{"compound": "grain boundary diffusion of N along the Σ3(111)[11̄0] symmetric tilt boundary of fcc Ir", "method": "RPBE", "remark": "the same calculation in r2SCAN missed its lab check", "Q ∥ [11̄0] (incl. any defect formation) [eV]": 1.80, "Q ∥ [112̄] (incl. any defect formation) [eV]": 1.80, "activation energy in the easiest direction minus the bulk value [eV]": -0.21, "lowest grain-boundary diffusion activation energy relative to bulk, including the segregation energy [eV]": -0.28}
{"compound": "Ga diffusion along the Σ3 (111)[1-10] symmetric tilt grain boundary in fcc Cu", "method": "RPBE", "remark": "the same calculation in r2SCAN missed its lab check", "Q ∥ [11̄0] (incl. any defect formation) [eV]": 1.58, "Q ∥ [112̄] (incl. any defect formation) [eV]": 1.58, "activation energy in the easiest direction minus the bulk value [eV]": -0.03, "lowest grain-boundary diffusion activation energy relative to bulk, including the segregation energy [eV]": -0.02}
{"compound": "F diffusion along the coincidence interface of W(001) with TiN(001)", "system": "matched at 8:9 surface cells, rotated by 45°, TiN strained by -0.2% and -0.2%", "method": "DFT-PBEsol", "remark": "the same calculation in r2SCAN missed its lab check; an idealized interface", "Q ∥ [010] (incl. any defect formation) [eV]": 2.11, "Q ∥ [1̄00] (incl. any defect formation) [eV]": 2.11, "activation energy in the easiest direction minus the bulk value [eV]": 1.06, "lowest grain-boundary diffusion activation energy relative to bulk, including the segregation energy [eV]": -3.82}
{"compound": "S diffusion along the Σ3 (112)[1-10] symmetric tilt grain boundary in fcc Rh", "method": "DFT-r2SCAN", "remark": "this method missed its lab check", "Q ∥ [11̄0] (incl. any defect formation) [eV]": 0.75, "Q ∥ [111̄] (incl. any defect formation) [eV]": 2.23, "activation energy in the easiest direction minus the bulk value [eV]": -1.42, "lowest grain-boundary diffusion activation energy relative to bulk, including the segregation energy [eV]": -2.65}
{"compound": "diffusive transport of titanium in the bulk of aluminum", "method": "DFT-r2SCAN", "remark": "this method missed its lab check", "sum of migration energy and any defect formation energy [eV]": 2.32}
{"compound": "Mo diffusion in bulk hcp Ru", "method": "DFT-r2SCAN", "remark": "this method missed its lab check", "sum of migration energy and any defect formation energy [eV]": 5.26}